zincblende beryllium sulphide (space group F-43m, #216); GLLB-SC; mean electron mass 0.37 electron masses